First-principles data

compound & space group & theory & result \\
\hline
W3Rh5 & Cmmm, orthorhombic & DFT-r2SCAN & volume 14.4 Å³/atom \\
NaLuPo2 & R-3m & r²SCAN+rVV10 & electron density of states mass 1.4 m_e; effective density of conduction states at 300 K 4.3e+19 per cm³; distance to the next conduction band 1.22 eV; hole mass 0.41 m_e; hole density of states mass 0.89 m_e; effective density of valence states at 300 K 2.1e+19 per cm³ \\